DFT-HSE06 gives La2NiGa (R3m) (remark: doubtful: it relaxed to a cell whose proportions differ from the given one's by over 8%) a calculated band gap of 0.00 eV.
TM predicts that ordered Ti0.25Zr0.75S0.25Se1.75 (P3m1, No. 156) has a calculated band gap of 0.18 eV.
DFT-r2SCAN gives VMo2N3 (R32) a calculated band gap of 0.00 eV.
WC gives CuInPdY (F-43m, No. 216) (on the lattice of YPtPdIn) a calculated band gap of 0.00 eV.
DFT-HSE06 gives AlBaCdPt2 (I-4m2, No. 119) (on the lattice of BaCdPt2In) a calculated band gap of 0.00 eV.
DFT-r2SCAN predicts that β-lead(IV) oxide (P42/mnm, No. 136) (-1.2% biaxial strain in the (100) plane) (remark: doubtful: the gap is so narrow that the bands may be crossed or inverted) has a calculated band gap of 0.13 eV. In the lab, unstrained PbO2 (β, P42/mnm) shows an optical gap of 1.7 eV.
DFT-HSE06 gives ScSbO4 (Cmmm) (-3% biaxial strain in the (010) plane) a calculated band gap of 4.07 eV.
DFT-HSE06 predicts that Br4Co3F4Ni (Cm, No. 8) has a calculated band gap of 3.54 eV.
HISS predicts that CuSr2Zn (R3m, No. 160) has a calculated band gap of 0.00 eV.
vdW-DF2 predicts that SrPdSb (Cmcm) has a calculated band gap of 0.00 eV.
DD-PBE0 gives Sr2SnO2S2 (C2/m) a calculated band gap of 3.89 eV.
DFT-PBEsol predicts that K3CdH5 (I4/mcm) has a calculated band gap of 3.36 eV.